| Compound | Symmetry | System | Theory | Remark | Result |
|---|---|---|---|---|---|
| Ni2Zn2SbAs | P4mm | uniaxially strained by -1.5% along [001] | optB88-vdW | - | density of states within about 0.2 eV of the Fermi level 0.438 states/eV per atom |
| NbIr3 | Pm-3m | - | LDA (VWN) | - | density of states within about 0.2 eV of the Fermi level 0.393 states/eV per atom; mean Fermi velocity 6.128 10⁵ m/s |
| TaCdSe2 | P-6m2 | - | r²SCAN | - | density of states within about 0.2 eV of the Fermi level 0.550 states/eV per atom; mean Fermi velocity 4.465 10⁵ m/s |
| FePt2Ni | P4/mmm | under biaxial strain of +2% in the (110) plane | GGA-PBEsol | doubtful | density of states within about 0.2 eV of the Fermi level 0.822 states/eV per atom; mean Fermi velocity 3.323 10⁵ m/s |
| BaPd2P2 | P4/mmm | at 1 GPa | LDA | - | density of states within about 0.2 eV of the Fermi level 0.341 states/eV per atom |
| WTiO4 | Cmmm | at 4 GPa | GGA-PBEsol | - | density of states within about 0.2 eV of the Fermi level 0.571 states/eV per atom |
| NbSi3C2Ge2 | Cmm2 | - | r²SCAN | - | density of states within about 0.2 eV of the Fermi level 0.388 states/eV per atom |
| BiTaP2Cl2 | P-6m2 | - | LDA (VWN) | - | density of states within about 0.2 eV of the Fermi level 0.555 states/eV per atom |
| Co2Ag3Cu | P2/m | 4.5 GPa | WC | - | density of states within about 0.2 eV of the Fermi level 0.901 states/eV per atom; spin polarisation near the Fermi level -66.54 %; largest spin moment on one atom 1.647 μB |
| Nb2GaC MAX phase | P63/mmc | - | GGA-PBEsol | - | density of states within about 0.2 eV of the Fermi level 0.424 states/eV per atom; shear modulus (Hill average) 117.5 GPa; Young's modulus (Hill average) 293.1 GPa; elastic constant C11 336.5 GPa; elastic constant C12 98.35 GPa; elastic constant C13 143.8 GPa |
| MnFeTe2 | - | free-standing 2D crystal, -1% in-plane uniaxial strain perpendicular to the shortest lattice vector | GGA-PBEsol | - | density of states within about 0.2 eV of the Fermi level 0.613 states/eV per atom; spin polarisation near the Fermi level 51.25 %; largest spin moment on one atom 2.082 μB; energy relative to the unstrained cell 0.085 meV/atom; uniaxial stress, positive in tension -0.050 N/m |
| 1T-PtSe2 | - | - | LDA | - | density of states within about 0.2 eV of the Fermi level 0.267 states/eV per atom; mean Fermi velocity 4.688 10⁵ m/s |